Relaxed structures from a DFT study of Fe on Ge's site at the perfect screw dislocation in Ge (Fd-3m)

They can include metastable forms and reference structures, such as a clean host or a free molecule. Learned potentials proposed many of the starting structures, and made any amorphous part.

The defect in the dipole's cell (FeGe575, net moment 2 μB), relaxed in r2SCAN:
576
Lattice="21.2816 -19.7002 2.0054 20.7081 19.7002 -2.014 0 0 16.0607" pbc="T T T"
Ge 30.176 10.256 -1.016
Ge 27.841 9.487 -0.791
Ge 13.867 6.906 -0.656
Ge 13.869 9.365 -0.721
Ge 25.53 6.203 -0.583
Ge 16.187 10.207 -0.585
Ge 23.178 10.279 -0.577
Ge 16.182 12.668 -0.551
Ge 25.488 13.587 -0.616
Ge 18.558 6.138 -0.489
Ge 20.873 6.98 -0.483
Ge 20.859 9.44 -0.529
Ge 23.168 12.742 -0.522
Ge 18.498 13.506 -0.477
Ge 18.594 3.68 -0.339
Ge 18.472 15.965 -0.341
Ge 20.779 16.817 -0.319
Ge 20.711 19.274 -0.061
Ge 16.455 0.381 -0.023
Ge 23.368 0.439 -0.016
Ge 40.802 0.402 0
Ge 14.196 -0.472 0.055
Ge 5.835 0.469 0.084
Ge 30.075 0.586 0.13
Ge 25.759 -3.648 0.437
Ge 14.118 -2.936 0.378
Ge 5.713 2.919 0.373
Ge 36.074 3.628 0.381
Ge 33.76 2.761 0.492
Ge 28.065 -2.767 0.584
Ge 8.046 3.67 0.632
Ge 11.828 -6.293 0.744
Ge 11.839 -3.874 0.668
Ge 8.044 6.151 0.738
Ge 30.436 -6.924 0.911
Ge 31.363 6.986 0.858
Ge 31.366 9.443 0.939
Ge 30.448 -9.407 0.975
Ge 10.354 9.428 1.018
Ge 9.474 -6.984 1.076
Ge 10.357 6.957 1.096
Ge 32.763 -6.152 1.236
Ge 29.013 6.302 1.186
Ge 12.691 10.201 1.239
Ge 32.752 -3.672 1.336
Ge 29.006 3.891 1.254
Ge 26.679 10.286 1.273
Ge 26.675 12.755 1.339
Ge 7.064 -2.776 1.435
Ge 12.756 2.8 1.409
Ge 15.052 6.108 1.4
Ge 24.365 7 1.445
Ge 17.361 9.402 1.44
Ge 24.354 9.462 1.413
Ge 15.005 13.487 1.444
Ge 26.731 2.956 1.54
Ge 22.047 6.164 1.532
Ge 17.373 6.943 1.491
Ge 19.68 10.242 1.479
Ge 19.666 12.7 1.524
Ge 21.982 13.541 1.511
Ge 4.749 -3.644 1.557
Ge 35.087 -2.929 1.587
Ge 15.075 3.646 1.554
Ge 10.758 -0.567 1.677
Ge 19.772 2.857 1.704
Ge 22.08 3.704 1.677
Ge 21.948 16 1.657
Ge 34.946 -0.482 1.873
Ge 17.554 -0.452 2.043
Ge 2.287 0.436 1.984
Ge 12.974 0.372 1.969
Ge 19.858 0.403 1.995
Ge 37.275 0.374 1.982
Ge 26.85 0.537 2.008
Ge 24.54 -0.368 2.068
Ge 6.974 -0.341 2.114
Ge 20.036 -16.842 2.268
Ge 22.343 -15.986 2.294
Ge 22.272 -3.681 2.328
Ge 17.601 -2.908 2.286
Ge 37.247 2.824 2.342
Ge 22.319 -13.526 2.433
Ge 19.964 -6.992 2.446
Ge 15.292 -3.751 2.387
Ge 24.591 -2.828 2.4
Ge 4.542 3.738 2.387
Ge 17.658 -12.762 2.47
Ge 24.634 -12.684 2.514
Ge 17.65 -10.298 2.526
Ge 19.969 -9.454 2.487
Ge 15.304 -6.208 2.524
Ge 22.281 -6.144 2.464
Ge 15.337 -13.604 2.556
Ge 24.631 -10.222 2.552
Ge 26.945 -6.916 2.639
Ge 10.627 -2.894 2.615
Ge 32.556 3.64 2.623
Ge 12.991 -9.489 2.728
Ge 26.948 -9.378 2.698
Ge 12.992 -7.04 2.738
Ge 29.982 0.593 2.702
Ge 29.247 -3.532 2.779
Ge 9.201 3.007 2.765
Ge 32.545 6.109 2.782
Ge 29.254 -6.054 2.858
Ge 9.104 0.596 3.049
Ge 30.176 10.264 3.007
Ge 30.212 2.974 3.15
Ge 33.97 -7.044 3.238
Ge 8.3 -6.132 3.156
Ge 11.548 6.118 3.174
Ge 8.315 -3.657 3.279
Ge 11.553 3.646 3.318
Ge 27.851 7.014 3.265
Ge 13.861 9.401 3.299
Ge 27.847 9.475 3.259
Ge 31.595 -2.872 3.368
Ge 13.872 6.935 3.364
Ge 16.187 10.216 3.43
Ge 23.174 10.269 3.437
Ge 25.483 13.573 3.387
Ge 18.549 6.129 3.523
Ge 25.534 6.183 3.45
Ge 20.867 6.972 3.528
Ge 20.855 9.432 3.483
Ge 16.176 12.676 3.463
Ge 23.165 12.731 3.489
Ge 18.492 13.515 3.539
Ge 36.27 -3.754 3.585
Ge 3.543 -2.841 3.626
Ge 16.269 2.818 3.62
Ge 25.564 3.718 3.568
Ge 38.579 -2.912 3.687
Ge 23.252 2.884 3.705
Ge 18.582 3.669 3.669
Ge 18.464 15.976 3.676
Ge 20.772 16.823 3.701
Ge 38.519 -0.454 3.926
Fe 28.116 -0.446 3.859
Ge 3.377 -0.396 3.981
Ge 21.031 -0.424 4.026
Ge 16.318 0.372 3.994
Ge 23.322 0.429 4.01
Ge 33.866 0.375 3.992
Ge 40.824 0.398 3.983
Ge 20.689 19.278 3.979
Ge 13.997 -0.488 4.103
Ge 5.636 0.457 4.065
Ge 23.519 -16.81 4.273
Ge 18.855 -16.03 4.31
Ge 18.769 -3.731 4.31
Ge 21.077 -2.879 4.294
Ge 31.6 -0.542 4.28
Ge 18.791 -6.189 4.446
Ge 14.115 -2.937 4.391
Ge 5.711 2.92 4.391
Ge 36.056 3.642 4.413
Ge 18.829 -13.569 4.457
Ge 25.805 -13.504 4.524
Ge 21.146 -12.724 4.451
Ge 21.137 -10.263 4.497
Ge 23.456 -9.423 4.545
Ge 16.476 -7.028 4.519
Ge 23.447 -6.961 4.5
Ge 25.777 -3.661 4.473
Ge 14.165 -12.788 4.613
Ge 16.479 -9.489 4.55
Ge 25.767 -6.126 4.61
Ge 11.781 -3.687 4.645
Ge 33.732 2.804 4.554
Ge 28.126 -12.688 4.701
Ge 14.164 -10.332 4.685
Ge 28.125 -10.229 4.72
Ge 11.782 -6.167 4.746
Ge 7.991 3.858 4.688
Ge 28.052 -2.715 4.759
Ge 8 6.278 4.769
Ge 30.451 -6.969 4.906
Ge 31.352 6.935 4.862
Ge 31.353 9.405 4.948
Ge 30.451 -9.437 4.971
Ge 10.36 9.434 5.034
Ge 9.467 -6.969 5.104
Ge 10.354 6.971 5.104
Ge 32.808 -6.287 5.232
Ge 29.041 6.111 5.209
Ge 32.817 -3.866 5.301
Ge 29.047 3.617 5.289
Ge 12.69 10.213 5.283
Ge 26.66 10.308 5.286
Ge 7.074 -2.819 5.416
Ge 15.05 6.092 5.412
Ge 24.348 9.461 5.429
Ge 26.658 12.766 5.358
Ge 12.766 2.762 5.455
Ge 26.748 2.768 5.527
Ge 22.038 6.164 5.545
Ge 17.371 6.936 5.506
Ge 24.355 6.997 5.458
Ge 17.361 9.399 5.452
Ge 19.681 10.24 5.491
Ge 19.67 12.701 5.534
Ge 15.008 13.488 5.467
Ge 21.989 13.545 5.522
Ge 4.755 -3.665 5.558
Ge 35.096 -2.938 5.594
Ge 15.083 3.624 5.571
Ge 9.073 0.549 5.692
Ge 19.76 2.856 5.713
Ge 22.068 3.705 5.682
Ge 21.959 16.006 5.667
Ge 26.869 0.244 5.807
Ge 35.13 -0.473 5.895
Ge 17.547 -0.457 6.006
Ge 6.856 -0.39 5.978
Ge 24.509 -0.418 6.04
Ge 19.834 0.4 5.975
Ge 37.403 0.375 5.984
Ge 12.857 0.327 6.131
Ge 2.283 0.433 6.051
Ge 20.04 -16.848 6.276
Ge 22.347 -15.999 6.303
Ge 22.234 -3.708 6.341
Ge 17.59 -2.912 6.291
Ge 37.267 2.818 6.346
Ge 22.322 -13.539 6.446
Ge 15.284 -3.76 6.405
Ge 24.539 -2.865 6.399
Ge 4.538 3.736 6.401
Ge 17.652 -12.76 6.49
Ge 24.637 -12.699 6.529
Ge 17.645 -10.3 6.544
Ge 19.962 -9.461 6.505
Ge 19.951 -7.004 6.466
Ge 15.299 -6.22 6.531
Ge 22.264 -6.163 6.481
Ge 15.333 -13.598 6.586
Ge 24.626 -10.241 6.567
Ge 9.202 2.874 6.634
Ge 12.975 -9.503 6.712
Ge 26.952 -9.432 6.709
Ge 12.977 -7.041 6.702
Ge 26.943 -6.97 6.654
Ge 32.497 3.633 6.691
Ge 29.269 -3.725 6.75
Ge 10.628 -3.021 6.778
Ge 32.52 6.107 6.814
Ge 29.27 -6.179 6.868
Ge 31.681 -0.622 6.947
Ge 30.171 10.242 7.013
Ge 10.729 -0.612 7.065
Ge 8.277 -6.129 7.182
Ge 31.613 -3.035 7.234
Ge 11.528 6.111 7.183
Ge 27.841 7.003 7.218
Ge 27.839 9.46 7.236
Ge 33.969 -7.03 7.299
Ge 8.276 -3.659 7.329
Ge 30.186 2.856 7.343
Ge 11.513 3.637 7.302
Ge 13.869 9.363 7.307
Ge 25.541 6.135 7.427
Ge 13.867 6.904 7.373
Ge 16.187 10.207 7.445
Ge 25.486 13.588 7.414
Ge 25.566 3.653 7.544
Ge 18.555 6.137 7.54
Ge 20.871 6.979 7.544
Ge 20.857 9.44 7.501
Ge 23.176 10.279 7.451
Ge 16.182 12.668 7.477
Ge 23.166 12.742 7.508
Ge 36.272 -3.755 7.596
Ge 3.564 -2.844 7.631
Ge 16.284 2.826 7.646
Ge 18.498 13.507 7.552
Ge 38.577 -2.91 7.712
Ge 23.239 2.87 7.702
Ge 18.59 3.679 7.687
Ge 18.473 15.966 7.687
Ge 20.779 16.82 7.71
Ge 33.823 0.317 7.866
Ge 38.511 -0.456 7.981
Ge 3.517 -0.395 8.002
Ge 20.979 -0.432 8.022
Ge 27.819 -0.427 8.033
Ge 16.453 0.38 8.001
Ge 23.278 0.417 7.981
Ge 40.799 0.402 8.019
Ge 20.709 19.276 7.962
Ge 14.194 -0.472 8.083
Ge 5.836 0.469 8.114
Ge 23.511 -16.809 8.298
Ge 18.865 -16.026 8.319
Ge 18.751 -3.731 8.324
Ge 21.056 -2.884 8.306
Ge 30.029 0.538 8.31
Ge 14.116 -2.937 8.408
Ge 5.713 2.918 8.404
Ge 36.066 3.621 8.416
Ge 18.834 -13.568 8.468
Ge 25.806 -13.506 8.549
Ge 21.149 -12.725 8.461
Ge 21.138 -10.267 8.51
Ge 16.461 -7.033 8.537
Ge 23.445 -6.969 8.512
Ge 18.776 -6.191 8.461
Ge 25.749 -3.675 8.464
Ge 33.751 2.754 8.534
Ge 14.143 -12.779 8.635
Ge 16.469 -9.493 8.567
Ge 23.454 -9.427 8.558
Ge 25.765 -6.135 8.615
Ge 28.073 -2.838 8.643
Ge 14.142 -10.311 8.7
Ge 11.837 -3.878 8.698
Ge 8.047 3.667 8.664
Ge 28.12 -12.673 8.77
Ge 28.123 -10.221 8.769
Ge 11.825 -6.299 8.774
Ge 8.045 6.146 8.771
Ge 30.464 -6.993 8.935
Ge 31.348 6.967 8.892
Ge 30.462 -9.454 9.001
Ge 31.357 9.428 8.971
Ge 9.471 -6.995 9.105
Ge 10.36 6.948 9.132
Ge 10.359 9.414 9.058
Ge 28.996 6.267 9.221
Ge 32.776 -6.176 9.263
Ge 28.985 3.846 9.291
Ge 12.696 10.191 9.271
Ge 26.679 10.28 9.294
Ge 32.777 -3.697 9.357
Ge 12.756 2.803 9.442
Ge 15.052 6.108 9.431
Ge 24.357 9.448 9.429
Ge 26.674 12.751 9.364
Ge 7.063 -2.776 9.466
Ge 17.373 6.942 9.522
Ge 24.37 6.978 9.451
Ge 17.36 9.402 9.471
Ge 19.678 10.242 9.509
Ge 15.01 13.483 9.476
Ge 21.979 13.543 9.54
Ge 4.748 -3.643 9.587
Ge 35.106 -2.939 9.613
Ge 26.711 2.895 9.591
Ge 15.076 3.646 9.585
Ge 22.047 6.158 9.555
Ge 19.664 12.701 9.555
Ge 10.761 -0.568 9.709
Ge 19.767 2.852 9.729
Ge 22.076 3.698 9.697
Ge 21.946 16.001 9.688
Ge 34.986 -0.488 9.887
Ge 24.371 -0.409 10.049
Ge 2.285 0.437 10.011
Ge 12.978 0.373 10.002
Ge 19.84 0.4 10.022
Ge 26.629 0.435 9.952
Ge 37.302 0.374 10
Ge 17.541 -0.455 10.074
Ge 6.973 -0.342 10.146
Ge 20.035 -16.843 10.295
Ge 22.342 -15.987 10.323
Ge 22.234 -3.705 10.349
Ge 17.593 -2.912 10.318
Ge 15.286 -3.756 10.418
Ge 24.54 -2.855 10.4
Ge 37.255 2.823 10.371
Ge 4.542 3.738 10.417
Ge 22.317 -13.529 10.463
Ge 17.652 -12.768 10.501
Ge 24.632 -12.689 10.544
Ge 19.961 -9.464 10.517
Ge 19.951 -7.005 10.476
Ge 22.264 -6.162 10.492
Ge 15.331 -13.611 10.589
Ge 17.644 -10.307 10.557
Ge 24.63 -10.229 10.582
Ge 15.298 -6.213 10.555
Ge 10.627 -2.895 10.645
Ge 26.947 -9.386 10.728
Ge 26.952 -6.929 10.669
Ge 32.547 3.641 10.668
Ge 12.983 -9.499 10.76
Ge 12.986 -7.048 10.769
Ge 29.311 -3.668 10.761
Ge 9.202 3.006 10.798
Ge 32.545 6.11 10.818
Ge 29.291 -6.138 10.871
Ge 30.095 0.591 10.944
Ge 30.175 10.267 11.035
Ge 9.104 0.595 11.081
Ge 8.299 -6.135 11.184
Ge 30.198 3.003 11.212
Ge 11.547 6.12 11.213
Ge 33.979 -7.056 11.27
Ge 8.316 -3.659 11.308
Ge 27.844 7.022 11.288
Ge 13.861 9.4 11.334
Ge 27.844 9.481 11.284
Ge 31.627 -2.906 11.385
Ge 11.553 3.646 11.354
Ge 13.873 6.934 11.398
Ge 25.484 13.573 11.413
Ge 25.526 6.195 11.469
Ge 20.857 9.429 11.511
Ge 16.187 10.215 11.464
Ge 23.177 10.264 11.456
Ge 16.175 12.675 11.498
Ge 23.166 12.727 11.513
Ge 36.279 -3.758 11.617
Ge 25.541 3.738 11.588
Ge 18.552 6.128 11.553
Ge 20.871 6.969 11.556
Ge 18.491 13.516 11.572
Ge 38.586 -2.913 11.719
Ge 3.542 -2.839 11.656
Ge 16.272 2.818 11.653
Ge 23.239 2.888 11.733
Ge 18.586 3.667 11.701
Ge 18.464 15.976 11.711
Ge 20.771 16.823 11.734
Ge 27.975 -0.348 11.894
Ge 38.535 -0.455 11.953
Ge 3.373 -0.395 12.01
Ge 16.326 0.373 12.034
Ge 23.281 0.436 12.037
Ge 33.977 0.375 12.018
Ge 40.835 0.4 12.011
Ge 20.687 19.278 12.015
Ge 14.002 -0.487 12.139
Ge 21.003 -0.424 12.063
Ge 5.633 0.458 12.096
Ge 23.519 -16.81 12.302
Ge 18.86 -16.029 12.34
Ge 18.765 -3.732 12.342
Ge 21.071 -2.879 12.324
Ge 31.767 -0.576 12.288
Ge 14.116 -2.936 12.425
Ge 5.711 2.921 12.422
Ge 36.071 3.647 12.444
Ge 18.832 -13.568 12.487
Ge 21.148 -12.721 12.481
Ge 21.139 -10.26 12.527
Ge 16.474 -7.029 12.55
Ge 23.452 -6.955 12.525
Ge 18.788 -6.19 12.477
Ge 25.744 -3.642 12.474
Ge 25.805 -13.505 12.554
Ge 14.165 -12.787 12.645
Ge 16.478 -9.489 12.581
Ge 23.458 -9.418 12.574
Ge 25.772 -6.11 12.628
Ge 28.06 -2.776 12.599
Ge 33.753 2.804 12.577
Ge 28.126 -12.688 12.733
Ge 14.164 -10.331 12.716
Ge 11.782 -3.687 12.676
Ge 7.991 3.859 12.719
Ge 28.126 -10.231 12.752
Ge 11.782 -6.166 12.776
Ge 7.999 6.28 12.8
Ge 30.462 -6.985 12.947
Ge 31.359 6.957 12.894
Ge 30.454 -9.445 13.011
Ge 31.359 9.423 12.979
Ge 9.467 -6.967 13.133
Ge 10.35 6.979 13.143
Ge 10.354 9.447 13.078
Ge 29.041 6.165 13.244
Ge 32.818 -6.298 13.263
Ge 32.828 -3.879 13.339
Ge 29.041 3.692 13.329
Ge 12.689 10.216 13.319
Ge 26.66 10.316 13.313
Ge 7.074 -2.819 13.445
Ge 15.052 6.092 13.444
Ge 26.657 12.771 13.386
Ge 12.768 2.762 13.487
Ge 17.374 6.935 13.538
Ge 24.353 7.012 13.484
Ge 17.363 9.398 13.484
Ge 24.346 9.47 13.455
Ge 19.684 10.238 13.521
Ge 15.006 13.489 13.503
Ge 4.755 -3.666 13.586
Ge 35.107 -2.939 13.626
Ge 26.715 2.925 13.597
Ge 15.085 3.624 13.604
Ge 22.041 6.167 13.577
Ge 19.672 12.7 13.564
Ge 21.991 13.541 13.551
Ge 9.071 0.549 13.723
Ge 19.766 2.857 13.749
Ge 22.072 3.708 13.721
Ge 21.96 16.004 13.697
Ge 35.189 -0.474 13.935
Ge 26.825 0.481 13.9
Ge 6.854 -0.391 14.008
Ge 24.517 -0.385 14.043
Ge 19.853 0.404 14.03
Ge 37.446 0.377 14.024
Ge 17.561 -0.454 14.052
Ge 2.282 0.434 14.083
Ge 12.859 0.328 14.165
Ge 20.046 -16.845 14.306
Ge 22.351 -15.995 14.334
Ge 17.598 -2.908 14.327
Ge 15.29 -3.756 14.438
Ge 22.254 -3.686 14.368
Ge 24.565 -2.832 14.426
Ge 37.28 2.821 14.376
Ge 4.539 3.74 14.431
Ge 22.326 -13.534 14.476
Ge 17.66 -12.753 14.519
Ge 19.969 -9.451 14.535
Ge 19.962 -6.992 14.495
Ge 22.278 -6.146 14.508
Ge 15.342 -13.592 14.616
Ge 24.64 -12.691 14.559
Ge 17.652 -10.293 14.574
Ge 24.631 -10.231 14.596
Ge 15.304 -6.214 14.562
Ge 12.981 -9.492 14.742
Ge 26.956 -9.413 14.735
Ge 12.981 -7.032 14.733
Ge 26.948 -6.946 14.676
Ge 29.261 -3.645 14.74
Ge 9.202 2.874 14.664
Ge 32.519 3.655 14.706
Ge 10.628 -3.02 14.808
Ge 32.534 6.127 14.84
Ge 29.267 -6.117 14.874
Ge 31.736 -0.61 14.9
Ge 10.728 -0.611 15.095
Ge 8.278 -6.126 15.211
Ge 11.528 6.112 15.214
Ge 33.965 -7.027 15.34
Ge 31.616 -3.012 15.253
Ge 30.203 2.923 15.348
Ge 11.513 3.637 15.333
Ge 27.84 7.039 15.256
Ge 8.276 -3.657 15.358
Ge 36.266 -3.753 15.635
Ge 25.549 3.751 15.602
Ge 38.573 -2.91 15.748
Ge 3.565 -2.845 15.661
Ge 16.288 2.827 15.679
Ge 23.252 2.891 15.747
Ge 33.847 0.325 15.879
Ge 38.515 -0.456 16.031
Ge 3.516 -0.395 16.033
Ge 27.843 -0.342 16.034
Ge 21.042 -0.415 16.077
Ge 23.512 -16.807 16.33
Ge 21.086 -2.87 16.344
Ge 18.874 -16.02 16.35
Ge 18.773 -3.718 16.357
Ge 18.841 -13.562 16.498
Ge 21.154 -12.718 16.492
Ge 21.144 -10.259 16.54
Ge 23.454 -6.954 16.541
Ge 18.789 -6.179 16.492
Ge 25.808 -13.5 16.579
Ge 16.478 -9.482 16.597
Ge 23.461 -9.415 16.587
Ge 16.472 -7.022 16.567
Ge 25.772 -6.113 16.64
Ge 14.155 -12.765 16.662
Ge 14.151 -10.298 16.729
Ge 28.121 -12.663 16.799
Ge 28.122 -10.207 16.797
